Computed values

1. (101)-oriented α-cristobalite SiO2 with 2.4 O–TMS and 2.4 OH surface groups per 100 Å², band of the rock of CH3 bonded to Si (the 2nd highest in wavenumber of 3 such; one mode per cell) at the reacting site before the step O-H* + HfCl4 → O-HfCl3* + HCl, simulation cell of 1.6 nm²: r2SCAN+rVV10 (remark: not checked against measurements; one of several forms of this termination; less sure, as it couples to atoms that were held) IR intensity per cell with the field normal to the surface 0.7 km/mol
2. reaction of GeH3F with HF to form GeH2F2 and H2 in the gas phase: ωB97X-D3(BJ) Ge-F distance (new bond, first product) 1.73 Å, MBO of the newly formed Ge–F bond in product 1 0.97, Hirshfeld stockholder charge on the first product's germanium atom 0.55 e, new H-H bond length (product 2) 0.76 Å, Mayer bond index for the second product's new H-H bond 1.00
3. monoclinic hafnium dioxide (P21/c), Nb_Hf–Si_Hf center, total magnetic moment 1 μB for q = -2 and 2 μB for q = -3: HISS + one-dimensional multiphonon theory with HSE06 coupling (remark: may be a broken-symmetry spin state; the pair isn't bound at some charges; such values missed their lab check badly, and real capture can be far faster) σn (direct multiphonon, 300 K, q = -2) 1.9e-19 cm²
4. Si-O bond breaking by HF(aq) in SiO2 modeled as a Si(OH)2F-OSiH3 cluster, 1 extra explicit H2O, 1 M etchant, associative mechanism: r2SCAN-D4/SMD//B3LYP-D4 (remark: this method missed its lab check; in ωB97M-V/SMD it lies below a neighboring minimum, so is no barrier from that side) free energy at 25 °C of the third activated complex (cleavage of the Si-O bond) with the separated reactants taken as zero 30.6 kJ/mol
5. P-for-Ru substitution at the Σ7 [-111] (321) symmetrical tilt GB of RuAl (CsCl prototype), areal solute density 3.0 atoms/nm²: r2SCAN + Landauer transport (remark: this method missed its lab check on pure metals' clean boundaries; the solute changed the boundary's structure; may not be converged) solute contribution to the specific grain boundary resistance 0.5 fΩ m², resistance-area product 1.62 fΩ m², average electron reflection coefficient 68.9 %, G/A (Landauer) 0.4253 ×10¹⁵ S/m²
6. CCCH2CC(O)O_ads on iridium (100): rev-vdW-DF2 shortest C–Ir bond length between adsorbate and surface 2.03 Å, shortest O–Ir bond length between adsorbate and surface 2.09 Å, longest C-C bond length in the adsorbate 1.54 Å, intramolecular C–H bond length of the adsorbed species 1.10 Å, longest C–O bond in the adsorbed species 1.41 Å
7. gaseous Mo(SiBrCl2)Br3: r2SCAN-D4//ωB97X-D3(BJ) (remark: the singlet is spin-contaminated, so the true gap may be twice this) S–T gap (E_singlet − E_triplet) 36.0 kJ/mol
8. w-aluminum nitride, Ge_Al–Hf_Al center, net charge -1, electron spin 1/2, roughly Cs local symmetry: hybrid DFT (HSE06) total spin-up minus spin-down population of the Al atoms 0.18 electrons, total spin-up minus spin-down population of the Ge atoms 0.17 electrons, total spin-up minus spin-down population of the Hf atoms 0.37 electrons, total spin-up minus spin-down population of the N atoms 0.29 electrons
9. HfZrO4 (Pc), Y on Hf's site next to interstitial H, an ordered alloy, in its lowest form at each charge: DFT (r2SCAN) (remark: one charge would lose its carrier to a band; not checked against measurements) (+/0) charge transition level above the VBM -0.15 eV, pressure coefficient of the (+1/0) charge transition level with respect to the valence band edge -6 meV/GPa, shift per unit pressure of the (+1/0) trap depth measured from the conduction band edge, EC − ET 19 meV/GPa
10. clean Mo(110) surface, band of the Si-H stretch of SiH bonded to four Mo (one mode per cell) at the reacting site before the step SiH2* → SiH* + H* (earlier: SiH4 dissociates at its bond to H, then the fragment gives H to the face), simulation cell of 1.1 nm²: rev-vdW-DF2 (remark: not checked against measurements) IR intensity per cell with the field normal to the surface 34 km/mol
11. hydrogen-terminated Si-face 4H-SiC(0001) surface (one H on each surface Si), band of the antisymmetric C-H stretch of CH3 bonded to N (the highest in wavenumber of 3 such; 3 modes per cell) at the reacting site after the step Si-H* + Hf(NMe2)4 → Si-Hf(NMe2)3* + HNMe2, simulation cell of 1.0 nm²: r2SCAN+rVV10 (remark: the product may have lower forms) intensity-weighted mean harmonic frequency 3112 cm-1, ν_anh (Morse estimate) 2983 cm-1, harmonic wavenumber with deuterium substituted for hydrogen 2300 cm-1
12. Ge2Pt3 (Cmcm): DFT (r2SCAN) (remark: the lattice has imaginary phonons at 295 K in one or more functionals) length of lattice vector a 3.4877 Å, b 12.2239 Å, lattice constant c 7.5959 Å
13. ligand redistribution NiCl2(g) + SiH2Cl2(g) → NiHCl(g) + SiHCl3(g): PW6B95-D3(BJ)//ωB97X-D3(BJ) (ωB97X-V for some structures) (remark: not checked against measurements) enthalpy of the transition state at 298 K relative to the separated reactants for step 1 of 2 on the triplet pathway 13.1 kJ/mol
14. rutile stannic oxide, Ti_Sn center, total magnetic moment 1 μB for q = +1 and 0 μB for q = 0: HISS (remark: this method missed its lab check) (+/0) charge transition level above the VBM 0.92 eV, donor ionization energy (+/0) 3.13 eV
15. clean TiN(100), N atom (in C6H18N3Sn; bonded to 2 C and Sn, and to Ti of the surface; one of 3 alike) of the adsorbed product of the step Sn(NMe2)4 → Sn(NMe2)3* + NMe2*, coverage = 0.86/nm2: r2SCAN+rVV10 (remark: the product may have lower forms) r(N-C) 1.47 Å, r(N-Sn) 2.29 Å, interatomic distance of the N-Ti bond (adsorbate to substrate) 2.27 Å, height z (z = 0 at the top heavy atom of the adsorbate-free surface) 2.3 Å
16. interstitial N at the (211) twin boundary in C11b MoSi2, one segregated atom for every 0.85 nm² of boundary: DFT (r2SCAN) (remark: not checked against measurements) solute-induced change in the work of separation per solute atom in the Rice-Wang model, solute staying where cleavage leaves it (negative = embrittling) -1.40 eV, change in work of separation per unit area (solute left in its as-cleaved position) -0.26 J/m2, free-surface segregation energy from an interstitial site in bulk MoSi2 (negative if bound), solute left where the cleavage finds it -3.77 eV